Formula & Symmetry & Functional & Remark & Calculated absorption edge offset above E$_{g}$ [eV] & Lowest photon energy with direct absorption coefficient α$_{dir}$ ≥ 10 μm⁻¹ [eV] & Coefficient of direct absorption for 589 nm light [per μm] & Photovoltaic efficiency limit of a 0.5 μm film from direct optical transitions [%] \\
\hline
tetragonal barium aluminum telluride (BaAl$_{2}$Te$_{4}$) & P4/nbm & r2SCAN+rVV10 shifted to the HSE06 gap & - & 0.94 & 3.43 & 0.00 & 3.2 \\
Cu3InTiTe4 & P21/m & r2SCAN+rVV10 shifted to the HSE06 gap & - & 0.59 & 1.86 & 26 & 16.9 \\
monoclinic CsSiTe$_{3}$ & Cc & r2SCAN+rVV10 shifted to the HSE06 gap & - & 0.11 & 2.24 & 5.3 & 23.3 \\
Na3Ca2EuBiSb2 & Amm2 & r2SCAN+rVV10 shifted to the HSE06 gap & - & 0.03 & 2.66 & 5.4 & 30.4 \\
monoclinic lanthanum erbium sulfide (LaErS$_{3}$) & P2$_{1}$/m & r2SCAN shifted to the HSE06 gap & 4f levels left out & 0.93 & 3.44 & 0.26 & 9.9 \\
K2Rh2NpS6 & C2/m & r2SCAN shifted to the HSE06 gap & - & 0.18 & 2.65 & 0.00 & 15.4 \\
rhombohedral bismuth copper oxide (BiCuO$_{2}$) & R$\bar{3}$m & r2SCAN shifted to the HSE06 gap + spin-orbit coupling & - & 1.33 & 3.30 & 0.00 & 4.1 \\
triclinic francium silver fluoride (FrAg$_{3}$F$_{6}$) & P1 & r2SCAN shifted to the HSE06 gap & - & 0.01 & 2.40 & 0.00 & 17.6 \\